We ran DFT (PBEsol) on tetragonal CsBe₄Bi₃ [No. 123] and found that its min. optical phonon freq. at Γ (imag. as negative) is -77.60 1/cm.
When orthorhombic Nb₂WVO₈ [No. 65] is calculated with DFT (PBEsol) (remark: not the ground state; doubtful), the min. optical phonon freq. at Γ (imag. as negative) is -84.97 1/cm.
When tetragonal HgAl₂O₄ [No. 111] is calculated with MACE-MPA-0 (machine-learned potential), the min. optical phonon freq. at Γ (imag. as negative) is 57.09 1/cm.
We ran PET-OMat-S (machine-learned potential) on trigonal TiMoAlC [No. 164] and found that its min. optical phonon freq. at Γ (imag. as negative) is 88.14 1/cm.
When monoclinic AgSbS₁₆F₆ [No. 15] (at p = 0.5 GPa) is calculated with PET-OMAD-S+D3(BJ) (machine-learned potential), the min. optical phonon freq. at Γ (imag. as negative) is -27.35 1/cm.
We ran MACE-MPA-0+D3(BJ) (machine-learned potential) on rhombohedral Sb₂In₂Se₃Te₃ [No. 160] and found that its min. optical phonon freq. at Γ (imag. as negative) is 20.27 1/cm.
We ran r2SCAN meta-GGA on tetragonal ZrVCu₂Ga₄ [No. 99] and found that its min. optical phonon freq. at Γ (imag. as negative) is 77.62 1/cm.
We ran rVV10 on rhombohedral TiReS₃Se [No. 160] and found that its min. optical phonon freq. at Γ (imag. as negative) is 37.82 1/cm.
When cubic LiSbF₆ [No. 225] is calculated with DFT (PBEsol), the min. optical phonon freq. at Γ (imag. as negative) is -49.81 1/cm, the orientationally averaged electronic relative permittivity εr,∞ is 1.921, the n_avg (long-wavelength limit, mean over directions) is 1.386 and the Δn (ne − no) is 0.000.
We ran DFT (PBEsol) on UAgSb2 [P4/nmm] and found that its min. optical phonon freq. at Γ (imag. as negative) is 54.08 1/cm.
We ran PET-OMAD-S (machine-learned potential) on triclinic SrC₂ [No. 2] and found that its min. optical phonon freq. at Γ (imag. as negative) is 210.2 1/cm.
We ran DFT (PBEsol) on tetragonal FePt₂Ga [No. 123] and found that its min. optical phonon freq. at Γ (imag. as negative) is 52.90 1/cm.
When tetragonal Ca₂ZrO₄ [No. 139] is calculated with rigid-ion Morse (force field), the min. optical phonon freq. at Γ (imag. as negative) is -99.41 1/cm.
We ran SevenNet-0 (machine-learned potential) on rhombohedral CaRuNi₃O₈ [No. 166] and found that its min. optical phonon freq. at Γ (imag. as negative) is -164.4 1/cm.
When monoclinic Ba₂SrPbTe₄ [No. 10] is calculated with PET-OMat-S (machine-learned potential), the min. optical phonon freq. at Γ (imag. as negative) is 33.41 1/cm.
When tetragonal NaLi₂MoO₄ [No. 121] is calculated with PET-OMat-S (machine-learned potential) (remark: doubtful: it relaxed to a cell whose proportions differ from the given one's by over 8%), the min. optical phonon freq. at Γ (imag. as negative) is 143.8 1/cm.
When triclinic Y₂Al₃InN₆ [No. 1] is calculated with PET-OMAD-S (machine-learned potential), the min. optical phonon freq. at Γ (imag. as negative) is 95.19 1/cm.
We ran r2SCAN meta-GGA on MnNi4 [I4/m] and found that its min. optical phonon freq. at Γ (imag. as negative) is 196.4 1/cm.
When trigonal Pt₂Co₃ [No. 164] is calculated with EAM (force field), the min. optical phonon freq. at Γ (imag. as negative) is 100.8 1/cm.
We ran SevenNet-0 (machine-learned potential) on ZrPdPtTl [F-43m] and found that its min. optical phonon freq. at Γ (imag. as negative) is 48.49 1/cm.
When trigonal MgHg₂Te₃ [No. 164] is calculated with DFT (PBEsol), the min. optical phonon freq. at Γ (imag. as negative) is -34.04 1/cm.
We ran PET-OMAD-S (machine-learned potential) on trigonal Hf₃TiP₄ [No. 156] and found that its min. optical phonon freq. at Γ (imag. as negative) is 87.39 1/cm.
We ran Stillinger-Weber (force field) on wurtzite HgTe and found that its min. optical phonon freq. at Γ (imag. as negative) is 37.86 1/cm.
We ran DFT (PBEsol) on Sc4RhAg3 [P4/mmm] and found that its min. optical phonon freq. at Γ (imag. as negative) is 59.79 1/cm.